DFT results

With DFT (LDA), we obtain for beta-TeO$_{3}$(10-10) (7.2-Å-thick slab) a CBM depth below vacuum of 7.62 eV.

With DFT-r2SCAN, we obtain for ScNi$_{2}$Al$_{2}$(100) (P4/nmm) (7.6-Å-thick slab) a theoretical E$_{g}$ of 0.00 eV.

Calculations on CaLaNi$_{4}$Ge$_{2}$ (P-6m2) with DFT-PBEsol yield a wavenumber of the lowest-lying optical phonon at the Brillouin zone centre (negative if imaginary) of 51.98 1/cm.

With HSEsol, we obtain for YGe(100) (Pnma) (11.8-Å-thick slab) a DOS within ~0.2 eV of E$_{F}$ of 0.529 states/eV per atom.

Calculations on the neutral point defect Ba$_{i}$ in Ba$_{2}$Al (I4/mmm) (supercell size: 27 atoms, chemical potential limit: Al-rich) with r²SCAN+SOC yield a formation energy E$_{f}$ of 1.09 eV.

Calculations on Ba$_{3}$Sr$_{2}$CaO$_{6}$ (C2) with DFT-PBEsol yield a volume of 18.2 Å³ per atom.

With r²SCAN+rVV10, we obtain for the (100) surface of InGa4As2Sb3 (I-4m2) (4.3 Å film) a surface energy of 0.56 J/m^2.

Calculations on the (110) surface of Pt4Cu (I4/m) (12.9 Å film) with v2-sregTM yield a work function Φ of 5.35 eV.

Calculations on NiBi$_{2}$O$_{6}$(001) (P4$_{2}$/mnm) (19.5-Å-thick slab) with DFT (LDA) yield a DOS within ~0.2 eV of E$_{F}$ of 0.480 states/eV per atom and a spin polarization P close to the Fermi level of -5.33 %.

With r²SCAN+D3(BJ), we obtain for Zn substituting for Ta in B-Ta2O5 (C2/c) (1 in 12) a substitution energy E$_{sub}$ of 11.73 eV.

Calculations on TiVSn$_{2}$Se$_{8}$ (P1) with r²SCAN+D3(BJ) yield a DOS within ~0.4 eV of E$_{F}$ of 0.331 states/eV per atom, a spin polarization P close to the Fermi level of 31.04 % and a largest local spin magnetic moment μ$_{spin}$ of 1.236 μ_B.

With DFT-r2SCAN, we obtain for the neutral point defect V$_{Sc}$ (20-fold site) in Sc$_{3}$Fe$_{7}$Ga$_{2}$ (C2/m) (36-atom host supercell) a mean outward displacement of first-shell atoms from the defect site of -0.013 Å and a greatest distance moved by any host atom of 0.105 Å.